First-principles data

We ran r2SCAN+rVV10 on Fe2AlSb (P-6m2) and found that its formation energy from the elements is 0.02 eV atom⁻¹.

We ran r2SCAN+U on Ni2Sc2O5 (P-1) and found that its formation energy from the elements is -2.68 eV atom⁻¹.

We ran DFT (r2SCAN) on TiMoPt2 (Pmmn) and found that its formation energy from the elements is -0.63 eV atom⁻¹.

When LaCo9Si4 (I4/mcm, tetragonal) is calculated with DFT (PBEsol), the formation energy from the elements is -0.54 eV atom⁻¹.